Computed values

We ran MACE-MPA-0 (machine-learned potential) on Pd3PtNi4Ge2Ti2 in I4mm and found that its mean atomic volume is 14 Å³ per atom.

When CdZn4S3Te2 in Imm2 is calculated with r²SCAN, the mean atomic volume is 24 Å³ per atom.

We ran GFN1-xTB (tight binding) on SnCSi6 in I212121 and found that its mean atomic volume is 19 Å³ per atom.

When Sc4C2SbAs in Amm2 is calculated with PET-OMat-S (machine-learned potential), the mean atomic volume is 17 Å³ per atom.

We ran PET-OMat-S (machine-learned potential) on Ga2Au8Sc in C2/m and found that its mean atomic volume is 18 Å³ per atom.

When ordered Hf0.2Ti0.8C in I4/m is calculated with r²SCAN, the mean atomic volume is 11 Å³ per atom.

We ran SevenNet-0 (machine-learned potential) on CuAlW5Ti in Pmm2 and found that its mean atomic volume is 15 Å³ per atom.

When Pb5Sn3Ca4Eu2 in C2 is calculated with GGA-PBEsol, the mean atomic volume is 31 Å³ per atom.

When Al2PtBa in R3m is calculated with SevenNet-0 (machine-learned potential), the mean atomic volume is 26 Å³ per atom.

We ran HSE on ordered Ga0.5Al0.25In0.25P0.75As0.25 in Cm and found that its mean atomic volume is 22 Å³ per atom.

When VHf6As2 in P-62m is calculated with PET-MAD-S 1.6 (machine-learned potential), the mean atomic volume is 19 Å³ per atom.

When Mo2V3Co in R-3m is calculated with WC, the mean atomic volume is 13 Å³ per atom.

We ran r²SCAN on TiNb2Ta2C5 in C2/m and found that its mean atomic volume is 11 Å³ per atom.

We ran GGA-PBEsol on AgScKFrCl6 in F-43m and found that its mean atomic volume is 27 Å³ per atom.

We ran GGA-PBEsol on La5InSc2O12 in P1 and found that its mean atomic volume is 16 Å³ per atom.

When GaNiPdTi in F-43m is calculated with r²SCAN, the mean atomic volume is 14 Å³ per atom.